First-principles data

HISS gives N on Si's site near the interface of pseudomorphic Si0.75Ge0.25 on Si(001) (3.1 Å into the Si$_{0.75}$Ge$_{0.25}$ from interface 1, site bonded to 4 Si) (remark: one site in one model; shallow levels aren't counted) a thermodynamically stable charge state for E$_F$ at the Si$_{0.75}$Ge$_{0.25}$ valence band maximum of 1 e and a lowest-energy charge state with the Fermi level at the Si$_{0.75}$Ge$_{0.25}$ CBM of -1 e.